Simulation summary

DFT (PBEsol) run on ZrTiN (space group Cmmm), (100) facet, 3.5 Å thick film finished: surface energy = 2.21 J/m2
PBE+D3(BJ) run on CuPt-ordered In₀.₅Ga₀.₅As, (112̄0) facet, 8.4 Å thick film (remark: doubtful: it includes the strain energy of another functional's geometry) finished: surface energy = 0.65 J/m2
DFT (PBE) run on GaAlO₃ (space group R3̄), (0001) facet, 17.7 Å thick film (remark: doubtful: it includes the strain energy of another functional's geometry) finished: surface energy = 1.29 J/m2
DFT (PBE) run on bcc Ta, (001) facet, 13.3 Å thick film finished: surface energy = 2.48 J/m2; vs expt.: Ta (Im-3m): mean surface energy 2.5 J/m² (solid-vapor, at the melting point)
DFT (PBEsol) run on TiNbRu4Al2 (space group R-3m), (11-20) surface, 4.3 Å film finished: surface energy = 2.65 J/m2
DFT (PBE) run on In₂Al₂S₅O (space group C2), (100) facet, 18.1 Å thick film (remark: doubtful: it includes the strain energy of another functional's geometry) finished: surface energy = 0.44 J/m2
r2SCAN+rVV10 run on CrN (space group P6̄m2), (112̄0) facet, 9.4 Å thick film (remark: doubtful: it includes the strain energy of another functional's geometry) finished: surface energy = 3.14 J/m2
SCAN run on beta-TaNO (space group P2₁/c), (001) facet, 10.3 Å thick film (remark: doubtful: it includes the strain energy of another functional's geometry) finished: surface energy = 1.81 J/m2
DFT (PBE) run on RhPtAl2 (space group P4/mmm), (110) surface, 8.8 Å film finished: surface energy = 1.14 J/m2
DFT-LDA run on B20 RuGe (space group P2₁3), (001) facet, 12.2 Å thick film (remark: doubtful: it includes the strain energy of another functional's geometry) finished: surface energy = 2.06 J/m2
DFT-LDA run on ZrVP (space group Pnma), (001) facet, 3.9 Å thick film (remark: doubtful: it includes the strain energy of another functional's geometry) finished: surface energy = 2.76 J/m2
rev-vdW-DF2 run on HfZr₂N₃ (space group I4/mmm), (110) facet, 4.6 Å thick film (remark: doubtful: it includes the strain energy of another functional's geometry) finished: surface energy = 1.82 J/m2
DFT (PBEsol) run on C11b WSi₂, (110) facet, 11.4 Å thick film (remark: doubtful: it includes the strain energy of another functional's geometry) finished: surface energy = 2.55 J/m2
r2SCAN meta-GGA run on InGaAlP₃ (space group Cm), (010) facet, 3.9 Å thick film finished: surface energy = 0.69 J/m2
PBE+rVV10L run on ordered W₀.₅Mo₀.₅Ge₀.₅Si₁.₅ (space group Amm2), (010) facet, 6.8 Å thick film (remark: doubtful: it includes the strain energy of another functional's geometry) finished: surface energy = 2.37 J/m2
r2SCAN meta-GGA run on Sc4InN5 (space group C2/m), (100) surface, 4.6 Å film finished: surface energy = 3.50 J/m2
PBEsol+D3(BJ) run on MgHg₂STe₂ (space group P3m1), (112̄0) facet, 4.5 Å thick film (remark: doubtful: it includes the strain energy of another functional's geometry) finished: surface energy = 0.43 J/m2
LAK run on GeSe₂ (space group I4̄2d), (110) facet, 15.0 Å thick film (remark: doubtful: it includes the strain energy of another functional's geometry) finished: surface energy = 0.51 J/m2
DFT (PBE) run on Nb₂CN (space group R3̄m), (112̄0) facet, 9.4 Å thick film (remark: doubtful: it includes the strain energy of another functional's geometry) finished: surface energy = 2.59 J/m2
DFT (PBE) run on rocksalt PbS, (001) facet, 8.8 Å thick film (remark: doubtful: it includes the strain energy of another functional's geometry) finished: surface energy = 0.20 J/m2
DFT (PBEsol) run on Pt2Mo-type VNi2 (space group Immm), (001) surface, 11.1 Å film (remark: doubtful: it includes the strain energy of another functional's geometry) finished: surface energy = 3.12 J/m2
PET-OMat-S+D3(BJ) (machine-learned potential) run on NaLaTe₂ (space group R3̄m), (101̄0) facet, 7.9 Å thick film finished: surface energy = 0.83 J/m2
DFT (PBE) run on MgSiO₃ (space group R3c), (112̄0) facet, 7.3 Å thick film finished: surface energy = 0.97 J/m2
MS2 run on Al5PAs4 (space group R3m), (11-20) surface, 8.0 Å film (remark: doubtful: it includes the strain energy of another functional's geometry) finished: surface energy = 0.90 J/m2